{"formula": "fluorinated (0001) surface of α-Al₂O₃ with a bridging F density of 15.3 nm⁻²", "case": "surface F atom (bonded to 2 Al; level with the surface's top heavy atom; one of 21 alike)", "xc": "HSE06 ΔSCF on r2SCAN+rVV10 geometries", "remark": "its lab check passed, but had no case like this", "F 1s binding energy (referenced to the vacuum level, calibrated to one measured line) [eV]": 692.93}
{"formula": "Si(100)-(2×1), with one Cl on each dimer atom", "case": "F atom (bonded to Si of the surface; F-surface Si 1.64 Å) of reacted F2 (split into 2 × F (on Si)), coverage 0.85 per nm²", "xc": "HSE06 ΔSCF on r2SCAN+rVV10 geometries", "remark": "other products may be lower", "F 1s core-electron binding energy (CEBE) from the adsorbate-free substrate's vacuum level on a scale anchored to one measured line [eV]": 691.73}
{"formula": "adsorbate-free Ru (0001) facet", "case": "F atom (bonded to W; F-W 1.88 Å) of intact adsorbed WF6, coverage 0.99 × 10¹⁴ cm⁻²", "xc": "r2SCAN ΔSCF on r2SCAN+rVV10 geometries", "remark": "its lab check passed, but had no case like this", "F 1s binding energy (referenced to the Fermi level, calibrated to one measured line) [eV]": 683.30}
{"formula": "bare monoclinic HfO2(-111)", "case": "F atom (in F5Mo; bonded to Mo, and to Hf of the surface; one of 2 alike) of the adsorbed product of the step MoF6 → MoF5* + F*, coverage 0.76 per nm²", "xc": "HSE06 ΔSCF on r2SCAN+rVV10 geometries", "remark": "its lab check passed, but had no case like this; the product may have lower forms", "F 1s core-electron binding energy (CEBE) from the adsorbate-free substrate's vacuum level on a scale anchored to one measured line [eV]": 690.19}
{"formula": "TiN(111), with a full layer of O in the places of the next N, and H on one O in three", "case": "F atom (in F4S, which has no bond to the surface; bonded to S; accepting an H bond from O; one of 2 alike) of reacted SF6 (split into F4S (with no bond to the surface) and 2 × F (on Ti)), coverage 1.08 per nm²", "xc": "r2SCAN ΔSCF on r2SCAN+rVV10 geometries", "remark": "its lab check passed, but had no case like this; an idealized termination; other products may be lower; a charge-transfer final state, so the main line may lie higher", "F 1s binding energy (referenced to the Fermi level, calibrated to one measured line) [eV]": 685.47}
{"formula": "bare TiSi₂ (001) substrate (C54 phase)", "case": "F atom (bonded to C; F-C 1.34 Å; one of 2 alike) of intact adsorbed hexafluoroacetylacetone (enol), coverage 0.64 × 10¹⁴ cm⁻²", "xc": "r2SCAN ΔSCF on r2SCAN+rVV10 geometries", "remark": "its lab check passed, but had no case like this; the thin slab distorts; the surface is metastable, as it has a lower form", "F 1s binding energy (referenced to the Fermi level, calibrated to one measured line) [eV]": 688.83}
{"formula": "α-cristobalite-type SiO₂(101) with a surface fluorine concentration of 4.9 × 10¹⁸ atoms m⁻²", "case": "surface F atom (bonded to Si, and to Hf of the adsorbate; level with the adsorbate-free surface's top heavy atom) beside intact adsorbed HfCl4, coverage 0.61 × 10¹⁴ cm⁻²", "xc": "r2SCAN ΔSCF on r2SCAN+rVV10 geometries", "remark": "its lab check passed, but had no case like this", "F 1s core-electron binding energy (CEBE) from the adsorbate-free substrate's vacuum level on a scale anchored to one measured line [eV]": 693.71}
{"formula": "gaseous gallium trifluoride (GaF3)", "case": "F atom (bonded to Ga; one of 3 alike), free molecule", "xc": "r2SCAN ΔSCF on r2SCAN+rVV10 geometries", "remark": "its lab check passed, but lacked some of these elements", "F 1s binding energy (referenced to the vacuum level, calibrated to one measured line) [eV]": 692.77, "F 1s core-level shift with respect to H-bound F in gaseous HF [eV]": -1.54, "initial-state component of the F 1s binding energy shift with respect to F bound to H in gaseous HF [eV]": 0.22, "screening contribution to the F 1s binding energy shift with respect to F bound to H in gaseous HF [eV]": -1.76}
{"formula": "amorphous Si₃N₄ with NH₂ and NH surface densities of 4.3 and 4.3 nm⁻², respectively", "case": "F atom (bonded to Cl; accepting an H bond from N; one of 3 alike) of intact adsorbed ClF3, coverage 0.86 × 10¹⁴ cm⁻²", "xc": "HSE06 ΔSCF on r2SCAN+rVV10 geometries", "remark": "its lab check passed, but had no case like this; one small patch, and a learned potential made the glass; the surface is metastable, as it has a lower form; at best metastable, as a reacted form is lower; less sure, as electrons probably drifted into a level that the hole pulls down", "F 1s core-electron binding energy (CEBE) from the adsorbate-free substrate's vacuum level on a scale anchored to one measured line [eV]": 688.24}
{"formula": "bare NiSi(010), in the setting Pnma, whose b is the shortest axis", "case": "F atom (in F5W; bonded to W; F-W 1.91 Å; one of 3 alike) of reacted WF6 (split into F5W (on Si) and F (on Si)), coverage 0.89 per nm²", "xc": "PBEsol ΔSCF on r2SCAN+rVV10 geometries", "remark": "its lab check passed, but had no case like this; the thin slab distorts; the surface is metastable, as it has a lower form; other products may be lower", "F 1s binding energy (referenced to the Fermi level, calibrated to one measured line) [eV]": 684.41}
{"formula": "Mo(110)-(2×1) with 0.5 ML of O in threefold hollow sites", "case": "F atom (bonded to B, and to Mo of the surface) of intact adsorbed BF3, coverage 0.89 × 10¹⁴ cm⁻²", "xc": "PBEsol ΔSCF on r2SCAN+rVV10 geometries", "remark": "its lab check passed, but had no case like this", "F 1s binding energy (referenced to the Fermi level, calibrated to one measured line) [eV]": 685.45}
{"formula": "bare RuAl(110)", "case": "F atom (bonded to C; one of 2 alike) of intact adsorbed CF3, coverage 1.00 per nm²", "xc": "RPBE ΔSCF on r2SCAN+rVV10 geometries", "remark": "its lab check passed, but had no case like this; at best metastable, as a reacted form is lower", "F 1s binding energy (referenced to the Fermi level, calibrated to one measured line) [eV]": 686.03}